First-principles data

We ran DFT (r2SCAN) on a neutral oxygen-site vacancy (6-fold site) in BaPbZr₂O₆ (space group Pmm2) (30-atom cell, from the pure elements) (remark: doubtful: it includes the strain energy of another functional's geometry) and found that its formation enthalpy is 7.00 eV.
We ran DFT (PBEsol) on a neutral oxygen-site vacancy (next to 1 Al and 1 Si) in sillimanite (Al₂SiO₅) (32-atom cell, from the pure elements) and found that its formation enthalpy is 5.62 eV.
We ran DFT (LDA) on a neutral Se interstitial in ZrSe3 (space group P21/m) (32-atom cell, Zr-rich) (remark: doubtful: it includes the strain energy of another functional's geometry) and found that its formation enthalpy is 3.13 eV.
We ran PET-OMat-S (machine-learned potential) on a neutral Ga-on-In antisite in InGa3N4 (space group P63mc) (48-atom cell, from the pure elements) and found that its formation enthalpy is -1.13 eV.
When a neutral P vacancy (site 6 of 6) in GaAl5P6 (space group Pm) (24-atom cell, from the pure elements) is calculated with DFT (r2SCAN) (remark: doubtful: it includes the strain energy of another functional's geometry), the formation enthalpy is 4.53 eV.
We ran DFT (PBEsol) on the neutral hydrogen interstitial in zinc blende ZnTe (32-atom cell, Te-rich) and found that its formation enthalpy is 2.05 eV.
When a neutral arsenic-site vacancy (site 1 of 4) in ordered GaP₀.₂As₀.₈ (space group Cm) (30-atom cell, from the pure elements) is calculated with DFT (r2SCAN), the formation enthalpy is 3.67 eV.
When neutral antisite lithium on the niobium sublattice in Li₂TaNbO₆ (space group R3) (40-atom cell, from the pure elements) is calculated with DFT (PBE), the formation enthalpy is 12.02 eV.
We ran DFT (PBEsol) on a neutral phosphorus-site vacancy (next to 1 Al and 3 Ga) in ordered Ga₀.₅Al₀.₅P (space group P3m1) (36-atom cell, from the pure elements) (remark: doubtful) and found that its formation enthalpy is 3.37 eV.
When a neutral indium-site vacancy (11-fold site) in In₂Bi (space group P6̄m2) (27-atom cell, Bi-rich) is calculated with DFT (PBEsol), the formation enthalpy is 0.51 eV.
When a neutral S vacancy in Hf2S (space group P63/mmc) (24-atom cell, S-rich) is calculated with DFT (PBE), the formation enthalpy is 4.08 eV.
When a neutral silicon-site vacancy (site 4 of 5) in ordered WGe₀.₂₅Si₁.₇₅ (space group Amm2) (24-atom cell, from the pure elements) is calculated with DFT (PBE), the formation enthalpy is 2.45 eV.
When a neutral zirconium interstitial in ordered Zr₀.₅Ti₀.₅S₂ (space group P3̄m1) (under +1% of biaxial strain in the (0001) plane, 24-atom cell, from the pure elements) is calculated with DFT (LDA) (remark: doubtful: it includes the strain energy of another functional's geometry), the formation enthalpy is -3.40 eV.
When a neutral Si vacancy (next to 2 Si and 2 Sn) in SnSi3 (space group Cmcm) (32-atom cell, Si-rich) is calculated with DFT (PBEsol), the formation enthalpy is 2.05 eV.
When a neutral palladium-site vacancy in LaPd₃Se₄ (space group Pm3̄n) (32-atom cell, from the pure elements) is calculated with MACE-MPA-0 (machine-learned potential), the formation enthalpy is 0.70 eV.
We ran PET-MAD-S 1.6 (machine-learned potential) on a neutral nitrogen-site vacancy (next to 1 Ta and 5 W) in TaW₃N₄ (space group C2) (24-atom cell, from the pure elements) and found that its formation enthalpy is 0.87 eV.